vdW-DF2 gives tetragonal Y4ZrCu [P4/mmm] an average volume per atom of 28.3 Å3/atom. DFT-LDA predicts that tetragonal BeSe [P4/nmm] (-1% uniaxial deformation along [100]) has a lowest zone-center optical phonon frequency (negative if imaginary) of 131.6 1/cm. r²SCAN predicts that cubic Ca3AlO [Pm-3m] (-0.5% uniaxial deformation along [110]) (remark: doubtful: the k-mesh, or the interpolation on it, may be too coarse) has a crystallographic density D_x of 2.421 g/cm^3, a minimum distance from O to its nearest neighbors of 2.406 Å, a maximum distance from O to its first-shell neighbors of 2.418 Å and a ⟨ε_⊥⟩ of 0.106 %. rVV10 gives trigonal ordered Sn0.75Ge0.25S0.5Se1.5 [P3m1] (-1.6% biaxial strain parallel to (0001)) an average volume per atom of 25.0 Å3/atom.